Crystal & System & Theory & Remark & Infrared intensity lost (per cell, as that of one line of the same height) [km/mol] \\
\hline
amorphous InGaZnO$_{4}$ surface carrying 6.9 × 10¹⁴ OH/cm² & loss peak (mostly the O-H stretch of hydrogen-bonded OH bonded to Ga and In) in the infrared difference spectrum (after less before, reacting groups only, field normal to the surface, 20 cm-1 line width) of the step O-GaMe2* + H2O → O-GaMe(OH)* + CH4 (earlier: GaMe3 binds at O-H and loses Me as CH4), 1.2 nm² per periodic cell & r2SCAN+rVV10 & not checked against measurements; one small patch, and a learned potential made the glass; the product may have lower forms & 6.2 \\
α-cristobalite SiO2(101) with 4.9 single silanols per nm² & loss peak (mostly the O-H stretch of weakly hydrogen-bonded OH bonded to Si; the higher in wavenumber of 2 such) in the infrared difference spectrum (after less before, reacting groups only, field normal to the surface, 20 cm-1 line width) of the step O-H* + SiMe3Cl → O-SiMe2Cl* + CH4, 1.6 nm² cell & r2SCAN+rVV10 & not checked against measurements; the product may have lower forms & 1.7 \\